Ga2Se2Te quintuple layer of α-In2Se3 type (Se-Ga-Te-Ga-Se from the top), in a form with both metals fourfold, on the polar form's lattice; r2SCAN meta-GGA (remark: not checked against measurements; rough, as the gap is nearly or fully closed; the gap closes away from the polar form, so it's sensitive to the k-mesh; the polar form is unstable); energy relative to the polar form: -101.17 meV per 5-atom cell
an α-In2Se3-type monolayer of AlGaSSe2 (Se-Al-S-Ga-Se from the bottom), the polar form is the one with its fourfold metal below, in a form with the polarity reversed, on its own relaxed lattice; DFT (PBEsol) (remark: not checked against measurements); energy relative to the polar form: -379.93 meV per 5-atom cell
α-In2Se3-type monolayer of AlInSSe2 with Se-Al-S-In-Se stacking from the bottom, reversed form (fourfold metal above) on the polar form's lattice, polar form being the one with its fourfold metal below; HSE06 on r²SCAN+rVV10 geometries (remark: not checked against measurements); energy relative to the polar form: 283.50 meV per 5-atom cell; electrostatic potential step (vacuum above minus below): 1.801 V
α-In2Se3-type monolayer of GaInSSe2 with Se-Ga-S-In-Se stacking from the bottom, relative to the polar form with its fourfold metal at the bottom, AbCaB form (both metals sixfold, middle anion centred), own relaxed lattice; r²SCAN+rVV10 (remark: not checked against measurements); energy relative to the polar form: 637.13 meV per 5-atom cell
α-In2Se3-type monolayer of AlInS2Se with S-Al-Se-In-S stacking from the bottom, vs. polar structure (tetrahedral metal below), AbCaB phase with octahedral metals and centred middle anion, lattice fixed to that of the polar structure; r²SCAN+rVV10 (remark: not checked against measurements); energy relative to the polar form: 161.46 meV per 5-atom cell
Al2SeTe2 quintuple layer of α-In2Se3 type (Te-Al-Se-Al-Te from the top), in a form with sixfold metals and the middle anion centred (AbCaB), on its own relaxed lattice; r2SCAN meta-GGA (remark: not checked against measurements); energy relative to the polar form: 581.64 meV per 5-atom cell
α-In2Se3-type Al2Te3 monolayer, in a form with both metals fourfold, on its own relaxed lattice; r²SCAN+rVV10 (remark: not checked against measurements); energy relative to the polar form: 163.31 meV per 5-atom cell
monolayer AlGaTe3 in the α-In2Se3 structure with atomic sequence Te–Al–Te–Ga–Te from bottom to top, the polar form is the one with its fourfold metal below, in a form with sixfold metals and the middle anion off-centre, on its own relaxed lattice; DFT-LDA (remark: not checked against measurements; rough, as the gap is nearly or fully closed; the gap closes away from the polar form, so it's sensitive to the k-mesh; the polar form is unstable); energy relative to the polar form: -158.36 meV per 5-atom cell
an α-In2Se3-type monolayer of Ga2Te3, in a form with both metals fourfold, on the polar form's lattice; DFT-LDA (remark: not checked against measurements; rough, as the gap is nearly or fully closed; the gap closes away from the polar form, so it's sensitive to the k-mesh; the polar form is unstable); energy relative to the polar form: -37.76 meV per 5-atom cell
α-In2Se3-type Ga2S3 monolayer, at -1% biaxial strain, in a form with both metals fourfold, on the polar form's lattice; r²SCAN+rVV10 (remark: not checked against measurements); energy relative to the polar form: 109.31 meV per 5-atom cell
In2SSe2 quintuple layer of α-In2Se3 type (Se-In-S-In-Se from the top), in a form with sixfold metals and the middle anion off-centre, on its own relaxed lattice; r2SCAN meta-GGA (remark: not checked against measurements); energy relative to the polar form: 71.66 meV per 5-atom cell
an α-In2Se3-type monolayer of Al2SSe2 (S-Al-Se-Al-Se from the bottom), the polar form is the one with its fourfold metal below, in a form that is polar, but stacked as AbBaC, on the polar form's lattice; DFT-LDA (remark: not checked against measurements); energy relative to the polar form: -3.73 meV per 5-atom cell
Al2S2Se quintuple layer of α-In2Se3 type (S-Al-Se-Al-S from the top), in a form with sixfold metals and the middle anion centred (AbCaB), on its own relaxed lattice; DFT-LDA (remark: not checked against measurements); energy relative to the polar form: -97.00 meV per 5-atom cell
α-In2Se3-type Ga2SSe2 QL, atomic order S-Ga-Se-Ga-Se (bottom first), vs. polar structure (tetrahedral metal below), AbCaB phase with octahedral metals and centred middle anion, lattice fixed to that of the polar structure; DFT-LDA (remark: not checked against measurements; the gap closes away from the polar form, so it's sensitive to the k-mesh); energy relative to the polar form: 278.43 meV per 5-atom cell